Computed values

According to r²SCAN+rVV10 on rescaled r²SCAN geometries, F trapped at a vacancy of C in NbC (space group Fm-3m) (F next to 6 Nb and 12 C) (remark: not checked against measurements) has a binding energy of interstitial fluorine to the vacancy excluding ZPE (positive for attraction) of 4.20 eV and a vacancy trap binding energy for the fluorine interstitial (attraction positive, r2SCAN ZPVE included) of 4.21 eV. At the r²SCAN+rVV10 on rescaled r²SCAN geometries level, fluorine trapped by the vanadium vacancy in VSi2 (space group P6_222) (F at a site neighboring 3 Si) (remark: not checked against measurements) shows a binding energy of interstitial fluorine to the vacancy excluding ZPE (positive for attraction) of 2.71 eV and a vacancy trap binding energy for the fluorine interstitial (attraction positive, r2SCAN ZPVE included) of 2.74 eV.